Calculated properties

hcp Pb in P63/mmc, r2SCAN structure
functional: HSE06 + Boltzmann transport with a constant mean free path
remark: the same calculation in r2SCAN missed its lab check; a component's sign depends on the scattering that is assumed
ordinary weak-field Hall coefficient at 295 K (negative if electron-like) (field along a): -0.063 ×10⁻¹⁰ m³/C
ordinary weak-field Hall coefficient at 295 K (negative if electron-like) (field along c): 0.857 ×10⁻¹⁰ m³/C
ordinary weak-field Hall coefficient at 295 K (negative if electron-like) (averaged over directions): 0.244 ×10⁻¹⁰ m³/C

β-ZrF4(100), ligand transfer F* + Si(CH3)3(NMe2) → NMe2* + SiF(CH3)3, which hands NMe2 to a top Zr atom (originally bonded to 6 F), 1.54 nm² cell
functional: r²SCAN+rVV10
Bader charge of the reacting Zr atom at the transition state: 2.81 e
Bader charge of the reacting F atom at the transition state: -0.83 e
Bader charge of the reacting Si atom at the transition state: 2.94 e
Bader charge of the reacting N atom at the transition state: -1.25 e

a-HfO$_{2}$ slab with 6.7 surface OH per nm², HfCl4 adsorbed on a full inhibitor layer of aniline (bound by aniline + OH* → C6H6N* + H2O; 4.2 per nm²), 1.19 nm² supercell, gas pressure 10 Pa
functional: transition-state theory on r²SCAN+rVV10
remark: not checked against measurements; one patch of a glass that a learned potential made; with estimated vibrations
log10 of the equilibrium fractional coverage by the intact molecule, ignoring reactions (250 °C): -8.8

rutile TiO2 in P42/mnm, Au on Ti's site
functional: hybrid DFT (HSE06)
distance from the Au atom to its nearest neighbour, O (charge +1): 1.97 Å
displacement of the Au atom from the lattice site (charge +1): 0.00 Å
distance from the Au atom to its nearest neighbour, O (charge -1): 1.99 Å
displacement of the Au atom from the lattice site (charge -1): 0.00 Å
distance from the Au atom to its nearest neighbour, O (charge -2): 2.11 Å
displacement of the Au atom from the lattice site (charge -2): 0.00 Å

Ta(HCl)NCl* on the N-terminated ε-TaN(10-11) surface
functional: r²SCAN+rVV10//rev-vdW-DF2
remark: the same calculation in rev-vdW-DF2 missed its lab check; some starts fell apart, so it may be short-lived
formation energy (against Ta(s), HCl(g), NH3(g) and H2(g)): -3.51 eV

aqueous cleavage of the Si-Si bond of SiH2(OH)-SiH2BH3⁻ (a cluster model of boron-doped silicon) by HF, associative pathway, 3 additional explicit waters, etchant concentration 1 mol/L
functional: r²SCAN-D4/SMD//B3LYP-D4
remark: this method missed its lab check
Gibbs energy of the reactant complex relative to the separated reactants (25 °C): 14.9 kJ/mol
Gibbs energy of the intermediate relative to the separated reactants (adduct, 25 °C): 65.6 kJ/mol
Gibbs energy of the second transition state relative to the separated reactants (Si-Si breaks and H transfer, 25 °C): 120.5 kJ/mol
Gibbs energy of the product complex relative to the separated reactants (25 °C): -90.3 kJ/mol

a-In–Ga–Zn–O with cation ratio In:Ga:Zn = 2:1:3, O atom (of a hydroxyl; neighbours Zn at 2.16 Å (which has 6 O), In at 2.19 Å (5 O), Zn at 2.28 Å (5 O); H at 0.974 Å; 0.97 Å from the defect) at interstitial H (charge -1; as a hydroxyl; nearest metals Zn at 2.5 Å, Zn at 2.5 Å, Zn at 2.6 Å, In at 2.7 Å and In at 2.7 Å)
functional: r²SCAN ΔSCF
remark: a learned potential made the glass; metals trap two of the electrons, and in HSE06 such forms are almost never as stable as charge +1; includes a lasting rearrangement of the glass; without the cell's charged background, about 0.2 eV higher per unit of positive charge
core-level O 1s binding-energy shift (relative to its element's mean in the defect-free film): 0.83 eV

IrClF5···AlCl2F product complex formed by gas-phase ligand exchange between IrF6 and AlCl3, total spin 3/2
functional: ωB97X-D3(BJ)
Ir-F distance (bond that the reaction breaks): 3.96 Å
Ir-F Mayer bond order (bond that the reaction breaks): 0.00
Al-Cl distance (bond that the reaction breaks): 3.67 Å
Al-Cl Mayer bond order (bond that the reaction breaks): 0.00
Ir-Cl distance (bond that the reaction forms): 2.18 Å
Ir-Cl Mayer bond order (bond that the reaction forms): 1.19